{"compound": "Fe + Re system (two neutral atoms in free space)", "system": "lowest electronic state found, head-on collision, vs. center-of-mass energy", "method": "scalar-relativistic CCSD(T)", "remark": "not checked against measurements; lacks spin-orbit coupling, which matters here", "minimum approach distance at an energy of 10 eV [Å]": 1.460, "minimum approach distance at an energy of 30 eV [Å]": 1.271, "minimum approach distance at an energy of 100 eV [Å]": 1.053}
{"compound": "SiH2Cl2 adsorbed on bare Ti(0001)", "system": "coverage 0.84 per nm², reacted: split into SiH (on Ti), H (on Ti) and 2 × Cl (on Ti), 1 Si-H and 2 Si-Cl bonds opened", "method": "r2SCAN+rVV10", "remark": "the slab's magnetism is unchecked; the slab's magnetism is probably much exaggerated", "non-local van der Waals contribution to the adsorption energy [eV]": -0.44}
{"compound": "HfO₂ in the tetragonal P42/nmc phase with 25% tin substitution on the cation sublattice", "system": "fully relaxed, single Hf₂₄Sn₈O₆₄ SQS", "method": "DFT-LDA", "remark": "the same calculation in r2SCAN+rVV10 missed its lab check; the tetragonal cell is distorted, and is tetragonal only on average", "energy relative to the polar o-phase (Pca2_1) [meV per formula unit]": 40.4}
{"compound": "bare MgO(100)", "system": "etch step F2(g) → F (on 1 Mg and 1 O) + F (on 1 Mg) (F2 breaking its F-F bond), 1.41 nm² cell", "method": "rev-vdW-DF2//r2SCAN+rVV10", "remark": "not checked against measurements", "ΔE_rxn from isolated reactants to product [eV]": -1.48}
{"compound": "Si(110) surface with each topmost Si atom bonded to one H atom", "system": "etch step (*Si)(*SiH)2SiF + HF(g) + HF(g) → (*Si)(*SiH)SiF2 + *SiH2 + HF(g) (HF breaking the Si-Si chain bond, with a second HF as the proton's relay), supercell cross-section 1.25 nm²", "method": "HSE06-D3(BJ)//r2SCAN+rVV10", "remark": "r2SCAN+rVV10 missed its lab check on barriers; a lower path may exist", "Ea (from the adsorbed state) [eV]": 2.35, "barrier height relative to the separated reactants [eV]": 1.69, "backward barrier from the surface-bound products [eV]": 2.18}
{"compound": "Ni on free-standing pristine graphene under +4% biaxial strain (tensile)", "method": "HSE06+rVV10 on r2SCAN+rVV10 geometries", "remark": "not checked against measurements", "penetration barrier through the sheet from the landing site [eV]": 5.00}
{"compound": "Mo + Tc system (two neutral atoms in free space)", "system": "different orbitals for different spins, lowest state found", "method": "scalar-relativistic PBE0", "remark": "unlike r2SCAN's", "N↑ − N↓ at 0.45 Å separation": 1}
{"compound": "gaseous SiHClBr2", "system": "name: dibromochlorosilane", "method": "r2SCAN-D4//ωB97X-D3(BJ)", "remark": "this method's mean absolute error is over its lab check's limit", "IE_v [eV]": 10.42}
{"compound": "gas-phase dissociative ionization e⁻ + HfEtCl3 → HfCl3⁺ + C2H5 + 2 e⁻", "method": "r2SCAN-D4//ωB97X-D3(BJ)", "remark": "not checked against measurements", "thermodynamic threshold (T = 0 K) [eV]": 10.75}
{"compound": "zinc-blende gallium(III) arsenide", "system": "point defect Oᵢ, -2 charge state, 1 × 10²⁰ defects per cm³, excluding phonon scattering by free carriers", "method": "PBEsol (partly with r2SCAN force constants) + T-matrix and Boltzmann transport", "remark": "the same calculation in r2SCAN missed its lab check on dopants that give free carriers; the defect's scattering is probably a little low", "average inverse relaxation time for phonon-defect scattering at 0.5 THz (force-constant change ΔK only) [ns⁻¹]": 0.077, "average inverse relaxation time for phonon-defect scattering at 1 THz (force-constant change ΔK only) [ns⁻¹]": 1.5, "average inverse relaxation time for phonon-defect scattering at 1.5 THz (force-constant change ΔK only) [ns⁻¹]": 17, "average inverse relaxation time for phonon-defect scattering at 2 THz (force-constant change ΔK only) [ns⁻¹]": 84, "average inverse relaxation time for phonon-defect scattering at 3 THz (force-constant change ΔK only) [ns⁻¹]": 56, "average inverse relaxation time for phonon-defect scattering at 4 THz (force-constant change ΔK only) [ns⁻¹]": 54}
{"compound": "gaseous MoH(NH2)Cp2", "method": "ωB97X-D3(BJ)", "μ_tot [D]": 2.04}
{"compound": "unsupported 8-cation-layer (101) slab cleaved from ferroelectric o-HfO₂ (Pca21)", "system": "polar direction [001], 1×2 periodicity, OH⁻/H⁺ adsorbed on the positive/negative surface, 3 of each ion per 73 Å² cell", "method": "PBEsol on r2SCAN+rVV10 geometries", "remark": "not checked against measurements", "bulk energy of the parent phase with respect to monoclinic P21/c bulk [meV per cation]": 60.0}